Simulation summary

| Compound | Space group | Method | Result |
|---|---|---|---|
| AsC3Nb4 | No. 194 | r2SCAN | bare Drude plasma energy 3.60 eV; smallest eigenvalue of the unscreened plasma frequency tensor 3.51 eV; energy of the lowest plasmon mode 22.41 eV; quasi-static Q_LSPR (−ε_1/ε_2) at 633 nm 0.20; fraction of incident sunlight absorbed by an opaque specimen 39 %; VLT (10 nm film) 16 % |
| AsCa2Pd | No. 11 | r2SCAN | mean interband ε″ (800–2500 nm) 6.9 |